Computed values

## Ga-Zn-O in the amorphous phase (Ga:Zn at. ratio 1:2), Zn atom (neighbours O at 1.93, 2.07, 2.10 and 2.20 Å; nearest metal Ga at 2.86 Å; 1.91 Å from the defect) at an O vacancy (charge +1; the missing O was bonded to 2 Ga and 1 Zn; nearest metals Ga at 1.7 Å, Zn at 1.9 Å, Zn at 2.5 Å, Ga at 3.2 Å and Zn at 3.6 Å)
LAK on r²SCAN geometries results
remark: not checked against measurements; a learned potential made the glass; the isotropic part lacks core polarization; this form is never the stable one in HSE06
⁶⁷Zn isotropic hyperfine parameter A_iso: 83.0 MHz
⁶⁷Zn hyperfine principal value (smallest in magnitude): 74.0 MHz
intermediate-magnitude ⁶⁷Zn A-tensor principal component: 78.0 MHz
largest-magnitude ⁶⁷Zn A-tensor principal component: 98.0 MHz

## β-silicon nitride, H_i–C_Si center, net magnetization 1 μB (q = 0), 0 μB (q = -1), metastable geometry for q = 0
HISS results
remark: it has rearranged away from the named sites; one charge is never the lowest (negative U); such values missed their lab check
energy released on relaxing charge state 0 from the equilibrium geometry of charge state -1 to its own: 0.99 eV
Huang–Rhys factor S for relaxation in charge state 0 from the geometry of charge state -1: 12
effective vibrational energy ħΩ of the charge 0 state along the 0/-1 configuration coordinate: 76 meV
energy released on relaxing charge state -1 from the equilibrium geometry of charge state 0 to its own: 1.04 eV
Huang–Rhys factor S for relaxation in charge state -1 from the geometry of charge state 0: 11
effective vibrational energy ħΩ of the charge -1 state along the 0/-1 configuration coordinate: 85 meV

## hexafluorobutadiene adsorbed on bare Cu(111), adsorbed as the whole molecule, 1.14 per square nanometre
r²SCAN+rVV10 results
shortest bond from adsorbate C to surface Cu: 2.02 angstrom
largest change in d(C–C) from the free to the adsorbed molecule: 0.166 angstrom
largest C-F bond length change upon adsorption: 0.073 angstrom

## hydroxylated α-Al2O3(0001) slab bearing 15.3 bridging OH per square nanometer of surface, band of the O-H stretch of OH bonded to two Al (the lower in wavenumber of 2 such; 7 modes per cell), supercell cross-section 1.4 nm²
rev-vdW-DF2 results
remark: such values missed their lab check in r2SCAN+rVV10
intensity-weighted ⟨ν̃_harm⟩: 3672 cm-1

## amorphous In-Ga-Zn oxide (In:Ga:Zn = 2:2:1), In atom (with a share of the trapped electrons; neighbours O at 2.15, 2.15, 2.28, 2.40 and 2.59 Å; nearest metal In at 2.90 Å; 2.73 Å from the defect) at interstitial H (charge -1; as a hydroxyl; nearest metals In at 2.6 Å, In at 2.6 Å, In at 2.7 Å, Ga at 2.8 Å and In at 2.8 Å)
r2SCAN results
remark: such values missed their lab check, which had only other elements; a learned potential made the glass; it may ionize in a larger cell; metals trap two of the electrons, and in HSE06 such forms are almost never as stable as charge +1
¹¹⁵In quadrupole coupling C_Q (eQV_zz/h): 303 MHz
asymmetry parameter η of the electric field gradient tensor: 0.21

## Lu-Ni-Sn compound Lu2NiSn6 (Cmmm), crystal structure from r2SCAN, cell edges a, c, b in order of increasing length
r²SCAN + Boltzmann transport with a constant mean free path results
remark: this method missed its lab check; a component's sign depends on the scattering that is assumed; so anisotropic that a polycrystal's value can lie far from the mean
ordinary low-field Hall coefficient R_H for B ∥ a at 295 K (negative for electrons): 5.50 ×10⁻¹⁰ m³/C
ordinary R_H at 295 K (H ∥ b, low-field limit, negative if electron-like): 1.69 ×10⁻¹⁰ m³/C
low-field ordinary Hall coeff. (295 K, B ∥ c, n-type negative): 4.13 ×10⁻¹⁰ m³/C
directional mean of the ordinary Hall coefficient for ω_cτ ≪ 1 at 295 K (R_H < 0 for electrons): 3.77 ×10⁻¹⁰ m³/C

## polar orthorhombic (Pca21) HfO2 with Gd on 6.25% of the cation sites and compensating vacancies on 1.56% of the O sites, unstressed, one Hf30Gd2O63 special quasi-random structure, single-domain, long axis labelled 1, positive 3 along the polarization relative to the fluorite parent phase
HSE06 results
remark: not checked against measurements
piezoelectric constant e33: -1.27 C/m²
piezoelectric constant e31: -1.70 C/m²
piezoelectric constant e32: -1.39 C/m²
piezoelectric constant e15: -0.29 C/m²
piezoelectric constant e24: 0.51 C/m²

## gas-phase silylation Si(CH3)3(N(CH3)2) + SiH4 → CH3N(CH3)Si(CH3)2SiH3 + CH4
CCSD(T)//ωB97X-D3(BJ) results
remark: not checked against measurements
Δ_rH(298 K): 7.4 kJ mol⁻¹

## molybdenum (Im-3m), self-supporting film (orientation (111), thickness 0.73 nm), slab of 8 atomic layers, ordered H adlayer (5.8 atoms/nm²) on the top surface
PBEsol on rescaled r²SCAN geometries results
density of states at the Fermi energy per conductor atom: 0.724 states/(eV atom)

## interfacial Si dangling bond (O₂Si back-bonds) at the Si(001)/SiO2 interface, structural model 2, 0.9 Å into the amorphous SiO2 from interface 1, total charge 0, reaction: Si-H + H′2 → Si-H′ + HH′
RPBE + transition-state theory with a kT/h prefactor results
remark: one path at one site in one model; the same calculation in HSE06 missed its lab check
decadic logarithm of the forward rate constant in 1/s, corrected for zero-point energy, at 125 °C: -16.1
decadic logarithm of the forward rate constant in 1/s, corrected for zero-point energy, at 400 °C: -4.0
log10(k_reverse [s⁻¹]) at 125 °C, incl. ZPE: -19.0
log10(k_reverse [s⁻¹]) at 400 °C, incl. ZPE: -5.7

## gaseous SeCl3, name: selenium trichloride
binary-encounter-Bethe (BEB) theory on Hartree-Fock orbitals with an ωB97M-V threshold results
remark: not checked against measurements
10 eV total electron ionisation (EI) cross-section: 0.0386 Å²
12 eV total electron ionisation (EI) cross-section: 0.268 Å²
15 eV total electron ionisation (EI) cross-section: 1.62 Å²
20 eV total electron ionisation (EI) cross-section: 4.77 Å²
30 eV total electron ionisation (EI) cross-section: 8.93 Å²
50 eV total electron ionisation (EI) cross-section: 12.2 Å²

## two-atom system of uncharged H and Ge in free space, lowest electronic state located, positive if the negative end points away from Ge
scalar-relativistic r²SCAN results
permanent dipole moment (PDM) at R = 1.2 Å: -0.89 D
permanent dipole moment (PDM) at R = 1.3 Å: -0.64 D

## LuPtAl (Pnma), axes b < a < c
r2SCAN results
unit-cell edge length a: 6.724 angstrom
b-axis lattice constant: 4.354 angstrom
c: 7.667 angstrom

## Cr3Si-type trimolybdenum silicide
RPA@PBEsol//rev-vdW-DF2 results
remark: not checked against measurements
formation energy from the elements: -0.30 eV/atom
experimental value: formation enthalpy -116.3 kJ/mol (cubic, 298 K)

## wurtzite Ga0.75Sc0.25N containing 4.17 at.% boron relative to total cations, 0 GPa, Ga34Sc12B2N48 quasirandom supercell, single configuration
r2SCAN results
remark: the same calculation in r2SCAN+rVV10 missed its lab check
ε∞ (E ⊥ c): 5.71
ε_zz^∞ (z ∥ c): 5.89

## S substituting for Al at the Σ3 (111)[1-10] symmetric tilt grain boundary in CsCl-type IrAl, one solute atom per 0.62 nm²
r2SCAN results
remark: not checked against measurements
segregation energy at the most stable site, relative to a substitutional site in bulk IrAl (negative = favorable segregation): -2.22 eV

## [Ni(H2PO2)(H2O)5]+ in water, octahedral, triplet, ligand bound by 1 O; ligand, in any protonation state: hypophosphite
ωB97M-V/SMD//B3LYP-D4 with no outer waters results
Wiberg index of the nickel–oxygen bond to the ligand: 0.20
lowest Ni–O(H2O) WBI: 0.15
largest Ni–water Wiberg bond order: 0.17

## an isolated pair of neutral Br and Nb atoms, lowest electronic state found, relative to the separate atoms
scalar-relativistic PBE0 results
remark: not checked against measurements
two-body interaction energy at 2.2 Å separation: -3.468 eV

## Mo(NH3)(PF3)* → Mo(NH2)(PF3)* + H* on the Mo/N-terminated β-Mo2N(001) surface
optB88-vdW//rev-vdW-DF2 results
remark: the same calculation in rev-vdW-DF2 missed its lab check
energy barrier for the surface reaction from the adsorbed initial state: 0.75 eV

## a Si dangling bond (backed by two Ge and one O) near the interface of HfO2/SiO2 on Si0.75Ge0.25(001) strained to Si, 0.4 Å into the Si0.75Ge0.25 from interface 4, the lower (001) face of Si0.75Ge0.25 against SiO2, total charge 0, reaction: Si-H + HF → Si-F + H2
r²SCAN + transition-state theory with a kT/h prefactor results
remark: one path at one site in one model; not checked against measurements
decadic logarithm of the forward rate constant in 1/s, corrected for zero-point energy, at 125 °C: -9.9
decadic logarithm of the forward rate constant in 1/s, corrected for zero-point energy, at 400 °C: -0.3

## interstitial oxygen close to the interface of amorphous Al2O3 with the (001) face of In2O3 in the bixbyite structure, 1.9 Å into the amorphous Al2O3 from interface 2, bonded to 2 Al + 1 In at charge +2, bonded to 4 Al at charge -2, Fermi level at the VBM of bixbyite In2O3, against O2 molecules
HSE06 results
remark: one site in one model; not checked against measurements
formation energy for a defect charge of -2: 6.14 eV

## In-Ga-O in the amorphous phase (In:Ga at. ratio 1:5), Ga atom (bonded to 5 O; 3.97 Å from the defect) at interstitial H (charge -1; as H on metal; nearest metals Ga at 1.7 Å, Ga at 1.8 Å, Ga at 2.3 Å, Ga at 2.8 Å and In at 3.3 Å)
r2SCAN results
remark: not checked against measurements; a learned potential made the glass; usually not the lowest form at this charge; without the cell's charged background, about 0.2 eV higher per unit of positive charge; with the core hole its sign may differ
initial-state Ga 1s core-level binding energy shift relative to the Ga average in the defect-free film: -0.53 eV
initial-state Ga 1s core-level shift (CLS) from the same atom's binding energy in the pristine structure: -0.03 eV

## acetylacetone (enol) adsorbed on hydroxylated anatase TiO2(001), with 4.7 terminal OH per nm², adsorbed as the whole molecule, 0.78 per square nanometre
rev-vdW-DF2//r²SCAN+rVV10 results
remark: not checked against measurements; the real surface's reconstruction is left out
binding energy to the surface (negative if bound): -0.80 eV

## W(110)-supported Zn3 cluster, before reaction with the surface
PBEsol results
remark: the same calculation in r2SCAN+rVV10 missed its lab check
energy of the heaped or upright form less the flat-lying form: 1.31 eV

## gaseous SiOCl2, name: dichlorooxosilicon
ωB97M-V//ωB97X-D3(BJ) results
Si 3s character of the excess-electron orbital in the relaxed anion: 28 %
Si 3p character of the excess-electron orbital in the relaxed anion: 24 %
Cl 3p character of the excess-electron orbital in the relaxed anion: 21 %
O 2p character of the excess-electron orbital in the relaxed anion: 19 %
fraction of the relaxed anion's excess-electron orbital outside the occupied free-atom shells: 7 %
rms radius of the anion orbital holding the extra electron after geometry relaxation: 1.9 angstrom

## the gas-phase reaction SiMe3Cl + HF → SiMe3F + HCl
CCSD(T)//PBE0-D3(BJ) results
remark: not checked against measurements; the barrier from the reactants' complex may be much higher
H_TS − ΣH(separated reactants) at 298 K, one step: 119.2 kJ mol⁻¹

## reaction ring-C6* → chain-C6* on Si-terminated C54-TiSi2(111), chain-C6: a chain of bare carbon atoms, ring-C6: a ring of bare carbon atoms
harmonic transition-state theory on optB88-vdW//rev-vdW-DF2 results
remark: the same calculation in rev-vdW-DF2 missed its lab check on barriers; the surface itself rearranges
log10 k_fwd (s⁻¹) at 200 °C: 2.4
log10 k_fwd (s⁻¹) at 300 °C: 4.4
log10 k_fwd (s⁻¹) at 400 °C: 5.8
log10 k_b(300 °C) in s⁻¹, backward reaction: -3.5

## cyclo[CH2CH2CH2CH2CH2] adsorbate on the Al-terminated (110) surface of Al3Ti
detailed balance with unit sticking on optB88-vdW//rev-vdW-DF2 results
remark: the same calculation in rev-vdW-DF2 missed its lab check on binding energies
log10(k_des/s⁻¹) at 200 °C: 11.1
log10(k_des/s⁻¹) at 300 °C: 11.8
log10(k_des/s⁻¹) at 400 °C: 12.3

## gas-phase dissociative ionization e⁻ + SnMe(OH) → SnMe⁺ + OH + 2 e⁻
ωB97M-V//ωB97X-D3(BJ) results
remark: not checked against measurements
thermodynamic threshold energy at 0 K: 10.64 eV

## O vacancy whose neighbors include 2 N in place of 2 O, near the interface of a-Al2O3 on a-InGaZn4O7, d_int = 0.2 Å (in a-Al2O3, from interface #1)
HSE06 results
remark: one site in one model
net spin polarization N↑ − N↓ in charge state 0: 0.00 Bohr magnetons

## clean Ge(111)-2×2 with adatoms, reaction Si2H6(g) → Si2H5* + H* (dissociative adsorption; Si2H5 goes to the Ge rest atom and H to the Ge adatom) at an adatom and the nearest rest atom (bare Ge and bare Ge), 1.66 nm² cell
HSE06-D3(BJ)//r²SCAN+rVV10 results
remark: not checked against measurements
reactant adsorption energy (negative if bound): -0.54 eV
reaction energy from separated reactants to product: -1.34 eV

## a-Ga2O3, Ga atom (bonded to 6 O; to 5 O without the defect; 3.98 Å from the defect) at an O vacancy (charge +2; the missing O was bonded to 3 Ga; nearest metals Ga at 2.1 Å, Ga at 2.4 Å, Ga at 3.0 Å, Ga at 3.2 Å and Ga at 3.5 Å)
LAK on r²SCAN geometries results
remark: such values missed their lab check; a learned potential made the glass; the structure isn't a minimum in HSE06; includes a lasting rearrangement of the glass
⁷¹Ga quadrupolar coupling constant C_Q: 18.1 MHz